First-principles data

Task: estimate the HISS+SOC result for a (101) thin film of RhAuIn₄ (approx. thickness: 7 Å, orientation: {111} (parent cubic basis), substitution: Ga for outermost In) (remark: doubtful).
Answer: density of states within about 0.2 eV of the Fermi level 0.505 states/eV per atom

Task: estimate the r2SCAN result for Al2InGaP3Sb [Amm2].
Answer: bulk modulus 74 GPa